- Rb(HNO3)3(NO3) [P63]: HSE06 computed direct band gap 5.44 eV, computed Eg^SOC 5.44 eV
- Ag3Al5S9 [C2, No. 5], P replacing S (PS): r2SCAN+rVV10, against HSE06's band edges depth of the donor charge transition level from the CBM 2.48 eV, dopant acceptor level above the VBM 1.43 eV, deepest defect level measured from the nearest band edge 1.43 eV
- Cs2O7Sc4 [C2/m, No. 12]: r2SCAN+rVV10 formation energy from the elements -3.33 eV per atom
- anti-K2NiF4-type Bi2Ca4O: r2SCAN mass density 5.33 g/cm³, energy relative to competing phases -59 meV/atom, cohesive energy per atom 3.98 eV per atom
- K2Pd [Fm-3m, No. 225]: r2SCAN+rVV10 formation energy from the elements 0.14 eV per atom
- GaLiS8Se2Zn8 [P2/m, No. 10]: HSE06 computed energy gap 2.56 eV
- Ga2Ti4N3 [R-3m]: r2SCAN modulus of rigidity 109 GPa, elastic modulus (E) 274 GPa
- MoPt15S16 [I-4, No. 82]: r2SCAN max. atomic moment 2.31 Bohr magnetons, saturation magnetic polarisation Js 0.00 T, min(E_non-FM) − EFM -6 meV per magnetic atom
- O9Rb2Si4 [P-62m, No. 189]: r2SCAN+rVV10 net spin moment 0.00 μB per atom
- CsMo35P28Sb14 [P-6, No. 174]: r2SCAN+rVV10 net spin moment 0.00 μB per atom
- GaRh12Sb11Se12 [P3, No. 143]: HSE06 computed energy gap 0.00 eV
- AlB4HN4O6Si2 [P1, No. 1]: r2SCAN bulk modulus K 74 GPa
- Ge5O14Tl8 [R-3c, No. 167], carriers: electrons: HSE06 minimum direct CB1–CB2 splitting near the CBM (HSE06, up to 5 eV) 0.38 eV
- Ca3RuO6 [R-3]: r2SCAN computed energy gap 0.00 eV
- Ga2Se5Sr2 [Pbca, No. 61]: r2SCAN+rVV10 cell volume per atom 26.4 A^3/atom
- AlCo [Imma, No. 74]: r2SCAN r.m.s. velocity on the Fermi surface 7.25 10⁵ m/s, ωp,a 5.68 eV, plasma frequency along the b axis 6.30 eV, ωp,c 4.78 eV